| Crystal | Space group | Theory | Result |
|---|---|---|---|
| CsHoO$_{8}$W$_{2}$ | P-3m1 | r2SCAN | DOS effective mass m$_{d}$* of the conduction band 2.4 m₀; CB effective density of states at 300 K 9.4e+19 cm^-3; E$_{CB2}$ − E$_{CB1}$ 0.00 eV; hole effective mass 4.4 m₀; hole DOS effective mass 11 m₀; hole effective density of states (Nv) at 300 K 9.3e+20 cm^-3 |
| Kurrol's salt (sodium metaphosphate) | P2$_{1}$/c | r2SCAN | DOS effective mass m$_{d}$* of the conduction band 0.52 m₀; CB effective density of states at 300 K 9.5e+18 cm^-3; E$_{CB2}$ − E$_{CB1}$ 0.94 eV; hole effective mass 9.5 m₀; hole DOS effective mass 11 m₀; hole effective density of states (Nv) at 300 K 8.8e+20 cm^-3 |
| Br$_{6}$CsMnY | P312 | r2SCAN+U+rVV10 | DOS effective mass m$_{d}$* of the conduction band 1.4 m₀; CB effective density of states at 300 K 4.1e+19 cm^-3; separation between the lowest conduction band and the next one of the same spin 0.04 eV; opposite-spin CB edge relative to the overall CB minimum 0.06 eV; hole effective mass 7.5 m₀; hole DOS effective mass 6.5 m₀ |
| BaPdF$_{6}$ (barium hexafluoropalladate(IV)) | R-3m | r2SCAN | DOS effective mass m$_{d}$* of the conduction band 8.4 m₀; CB effective density of states at 300 K 6.1e+20 cm^-3; E$_{CB2}$ − E$_{CB1}$ 0.00 eV; hole effective mass 6.2 m₀; hole DOS effective mass 13 m₀; hole effective density of states (Nv) at 300 K 1.1e+21 cm^-3 |
| KSnIO6 | P312 | r2SCAN | DOS effective mass m$_{d}$* of the conduction band 0.61 m₀; CB effective density of states at 300 K 1.2e+19 cm^-3; E$_{CB2}$ − E$_{CB1}$ 3.01 eV; hole effective mass 16 m₀; hole DOS effective mass 20 m₀; hole effective density of states (Nv) at 300 K 2.3e+21 cm^-3 |
| double perovskite NiO$_{6}$RuY$_{2}$ | - | r2SCAN+U | DOS effective mass m$_{d}$* of the conduction band 10 m₀; CB effective density of states at 300 K 8.3e+20 cm^-3; separation between the lowest conduction band and the next one of the same spin 0.00 eV; opposite-spin CB edge relative to the overall CB minimum 1.34 eV; hole effective mass 3.1 m₀; hole DOS effective mass 3.2 m₀ |
| Cd$_{2}$F$_{5}$Tl | Cmcm | r2SCAN | DOS effective mass m$_{d}$* of the conduction band 0.81 m₀; CB effective density of states at 300 K 1.8e+19 cm^-3; E$_{CB2}$ − E$_{CB1}$ 0.33 eV; hole effective mass 3.2 m₀; hole DOS effective mass 7.7 m₀; hole effective density of states (Nv) at 300 K 5.4e+20 cm^-3 |
| Cl$_{5}$OReTl$_{2}$ | I4mm | r2SCAN+rVV10 | DOS effective mass m$_{d}$* of the conduction band 3.9 m₀; CB effective density of states at 300 K 1.9e+20 cm^-3; E$_{CB2}$ − E$_{CB1}$ 0.00 eV; hole effective mass 2.9 m₀; hole DOS effective mass 11 m₀; hole effective density of states (Nv) at 300 K 9.1e+20 cm^-3 |
| La2AcO4Br | P4/mmm | r2SCAN | DOS effective mass m$_{d}$* of the conduction band 0.67 m₀; CB effective density of states at 300 K 1.4e+19 cm^-3; E$_{CB2}$ − E$_{CB1}$ 1.38 eV; hole effective mass 1.9 m₀; hole DOS effective mass 8.2 m₀; hole effective density of states (Nv) at 300 K 5.9e+20 cm^-3 |
| Br$_{9}$Rb$_{3}$Sb$_{2}$ | P-3m1 | r2SCAN+rVV10 | DOS effective mass m$_{d}$* of the conduction band 0.85 m₀; CB effective density of states at 300 K 2e+19 cm^-3; E$_{CB2}$ − E$_{CB1}$ 0.26 eV; hole effective mass 0.85 m₀; hole DOS effective mass 2.0 m₀; hole effective density of states (Nv) at 300 K 7.1e+19 cm^-3 |
| C$_{18}$H$_{14}$MnN$_{8}$O$_{4}$ | P-1 | r2SCAN+rVV10 | DOS effective mass m$_{d}$* of the conduction band 2.8 m₀; CB effective density of states at 300 K 1.2e+20 cm^-3; separation between the lowest conduction band and the next one of the same spin 0.21 eV; opposite-spin CB edge relative to the overall CB minimum 0.24 eV; hole DOS effective mass 11 m₀; hole effective density of states (Nv) at 300 K 9.3e+20 cm^-3 |
| Ag$_{2}$Cs$_{2}$PaSe$_{4}$ | C2/m | r2SCAN+rVV10 | DOS effective mass m$_{d}$* of the conduction band 5.5 m₀; CB effective density of states at 300 K 3.2e+20 cm^-3; separation between the lowest conduction band and the next one of the same spin 0.11 eV; hole DOS effective mass 21 m₀; hole effective density of states (Nv) at 300 K 2.4e+21 cm^-3; E(VB) − E(VB−1) in the spin channel of the valence-band maximum 0.83 eV |
| HoLa$_{2}$S$_{6}$Tl$_{3}$ | C2/m | r2SCAN+rVV10 | DOS effective mass m$_{d}$* of the conduction band 1.5 m₀; CB effective density of states at 300 K 4.7e+19 cm^-3; E$_{CB2}$ − E$_{CB1}$ 0.19 eV; hole effective mass 0.42 m₀; hole DOS effective mass 0.44 m₀; hole effective density of states (Nv) at 300 K 7.3e+18 cm^-3 |
| RbCo2CrCl8 | R-3 | r2SCAN+U+rVV10 | DOS effective mass m$_{d}$* of the conduction band 13 m₀; CB effective density of states at 300 K 1.1e+21 cm^-3; separation between the lowest conduction band and the next one of the same spin 0.00 eV; opposite-spin CB edge relative to the overall CB minimum 1.31 eV; hole effective mass 7.1 m₀; hole DOS effective mass 7.4 m₀ |
| H$_{5}$IrMg$_{3}$ | C2 | r2SCAN | DOS effective mass m$_{d}$* of the conduction band 0.99 m₀; CB effective density of states at 300 K 2.5e+19 cm^-3; E$_{CB2}$ − E$_{CB1}$ 1.24 eV; hole effective mass 0.32 m₀; hole DOS effective mass 0.54 m₀; hole effective density of states (Nv) at 300 K 9.9e+18 cm^-3 |
| RbAgHfSeS2 | P21/m | r2SCAN+rVV10 | DOS effective mass m$_{d}$* of the conduction band 1.0 m₀; CB effective density of states at 300 K 2.6e+19 cm^-3; E$_{CB2}$ − E$_{CB1}$ 0.30 eV; hole effective mass 0.96 m₀; hole DOS effective mass 1.6 m₀; hole effective density of states (Nv) at 300 K 5.2e+19 cm^-3 |